Calculated properties

GGA-PBEsol predicts that neutral Ni(Ga) (site 2 of 3) in tetragonal Ni₄AuGa₃ intermetallic in P4/mmm (32 atoms/cell) has a density of states within about 0.4 eV of the Fermi level of 0.581 states/eV per atom.
SevenNet-l3i5 (machine-learned potential) gives the (010) facet of triclinic MgTiO₃ (magnesium titanium oxide) in P-1 (d_slab = 9.7 Å) a surface energy of 1.00 J/m².
WC predicts that orthorhombic MnCu₃O₄ (manganese copper oxide) in Fmmm has a density of states within about 0.4 eV of the Fermi level of 0.483 states/eV per atom, a spin polarisation near the Fermi level of 13.73 % and a largest spin moment on one atom of 3.442 μB.
BEEF-vdW gives the (001) facet of cubic BaPdSn intermetallic in P2₁3 (d_slab = 14.2 Å) a work function of 3.52 eV.
r²SCAN predicts that the (110) facet of tetragonal Sr₂MgAg intermetallic in P4/mmm (d_slab = 11.1 Å) has a surface energy of 0.48 J/m².
r²SCAN predicts that neutral V(Te) (site 1 of 3) in monoclinic Ti₅Te₈ (titanium telluride) in C2/m (26 atoms/cell) has a mean outward shift of the defect site's first shell of neighbours of 0.399 Å and a largest shift of a host atom of 0.436 Å.
r²SCAN gives neutral V(Zn) (site 2 of 3) in monoclinic ZrPt₆Zn₅ intermetallic in C2/m (36-atom supercell, referenced to the pure elements) (remark: doubtful) a defect formation energy of 1.22 eV.
HSE predicts that Hg(Al) in tetragonal MnAl intermetallic in P4/mmm (1/16 substitution) has a density of states within about 0.4 eV of the Fermi level of 0.411 states/eV per atom, a spin polarisation near the Fermi level of -44.23 %, a net spin moment of the cell of 54.55 μB and a largest spin moment on one atom of 3.645 μB.
GGA-PBEsol predicts that a neutral B interstitial in NbCrN in P4/nmm (24-atom cell, from the pure elements) has a defect formation energy of 1.69 eV.
rev-vdW-DF2 predicts that P(Se) (site 6 of 7) in trigonal ordered Hf₀.₆Zr₀.₄Se₁.₄Te₀.₆ in P3m1 (1/21 substitution) has a density of states within about 0.4 eV of the Fermi level of 0.186 states/eV per atom.
r²SCAN gives a neutral Si vacancy in YCuSi in P4/nmm (24-atom cell) a density of states within about 0.4 eV of the Fermi level of 0.442 states/eV per atom.
HSE predicts that an atomically thin sheet of CuNb₂Se₆ (copper niobium selenide) has a density of states within about 0.4 eV of the Fermi level of 0.292 states/eV per atom.
r²SCAN predicts that Al(Ga) (4-fold site) in orthorhombic ScIr₂Ga₇ intermetallic in Fmmm (1/21 substitution) has a lattice constant a of 5.864 Å, a lattice constant b of 5.872 Å, a lattice constant c of 19.78 Å, a mean distance from the doped site to its 2 nearest neighbours of 2.426 Å and a change in volume per atom of -0.070 %.
r²SCAN predicts that cubic Ti₃AlIr₄Co₁₆ intermetallic in P-43m (remark: doubtful) has an energy of formation of -0.23 eV per atom.
PET-OMat-S (machine-learned potential) predicts that In substituting for Si (site 2 of 4) in HfTi4Mo3Si8 in Pmm2 (1 in 16) has a substitution energy of 1.18 eV.
HSE gives the (101) facet of tetragonal Zr₂Ta₂Rh intermetallic in I4/mmm (d_slab = 6.5 Å) a density of states within about 0.2 eV of the Fermi level of 0.598 states/eV per atom.